Compound & Symmetry & Method & Density of states at the Fermi level [per eV per atom] \\
\hline
hexagonal Sr$_5$(O$_2$)(PO$_4$)$_3$ & P6$_3$/m, No. 176 & r2SCAN meta-GGA & 0.065 \\
Ti3NiAl2C & Fd-3m & r2SCAN meta-GGA & 0.81 \\
orthorhombic TaCoSi & Pnma, No. 62 & r2SCAN meta-GGA & 0.22 \\
Au6Zn & P4/mmm & r2SCAN meta-GGA & 0.25 \\
La5Sn2Si2 & Cmce & r2SCAN meta-GGA & 0.34 \\
B$_2$CuZr$_2$ & Cmmm, No. 65 & r2SCAN meta-GGA & 0.44 \\
tetragonal Cu$_{12}$GeSi$_3$ & P4/mmm, No. 123 & r2SCAN meta-GGA & 0.26 \\
NiCoSb2S2 & P21 & r2SCAN meta-GGA & 0.17 \\